Relaxed structures from a DFT study of the gas-phase reaction HfCp2Cl2 + HOSiH2OSiH2OH → Hf(OSiH2OSiH2OH)CpCl2 + CpH; second reactant: a molecular model of a pair of neighbouring silanols, surface modeled: silica

They can include metastable forms and fragments. Learned potentials proposed many of the starting structures.

A free molecule (5 C, 2 Cl, 10 H, 1 Hf, 3 O and 2 Si atoms, singlet), relaxed in ωB97X-D3(BJ):
23
pbc="F F F"
Hf 1.269 0.098 0.312
C -0.637 0.625 1.843
H -1.068 1.624 1.79
C -1.031 -0.498 1.069
H -1.835 -0.523 0.333
C -0.191 -1.586 1.417
H -0.219 -2.583 0.978
C 0.721 -1.135 2.404
H 1.517 -1.724 2.855
C 0.445 0.231 2.668
H 0.995 0.876 3.353
Cl 3.389 -0.915 0.689
Cl 2.232 2.33 0.596
O 0.979 -0.888 -1.371
Si -0.177 -1.345 -2.398
H -0.976 -2.463 -1.836
H 0.38 -1.699 -3.722
O -1.222 -0.076 -2.61
Si -1.288 1.445 -2.074
H -2.57 1.675 -1.373
H -1.07 2.44 -3.147
O -0.04 1.618 -0.965
H 0.397 2.471 -0.812
